DFT results

[HSE06] monoclinic zirconia, (Nb_Zr–V_O) defect complex, charge 0, spin 1/2, on the O site with 4 Zr at a mean 2.21 Å, about C1 symmetry, nucleus: Zr with 7 O at 2.05 to 2.28 Å, 3.41 Å from the atom with the most spin (remark: hardly checked against measurements for such a metal; the isotropic part lacks core polarization): axial ⁹¹Zr hyperfine coupling b (A∥ = a + 2b) = -0.41 MHz
[DD-PBE0 on HSE06 geometries] HfZrO4 (HZO) [Pc, no. 7], (F_O–Ta_Hf) defect complex, polar orthorhombic phase, Hf and Zr in alternate (001) planes, charge -1, spin 1/2, on the O site with 2 Hf and 2 Zr at a mean 2.19 Å, about C1 symmetry, nucleus: Zr with 7 O at 2.04 to 2.31 Å, 3.17 Å from the atom with the most spin (remark: hardly checked against measurements for such a metal; this charge is never the stable one; the isotropic part lacks core polarization): axial ⁹¹Zr hyperfine coupling b (A∥ = a + 2b) = -4.64 MHz
[DD-PBE0 on HSE06 geometries] ZrSiO4 [I41/amd], N on O's site next to N on O's site, charge -1, spin 1/2, about C1 symmetry, nucleus: Zr with 7 O at 2.12 to 2.35 Å and 1 N at 2.19 Å, 4.77 Å from the atom with the most spin (remark: this charge is never the stable one; the isotropic part lacks core polarization): axial ⁹¹Zr hyperfine coupling b (A∥ = a + 2b) = -1.98 MHz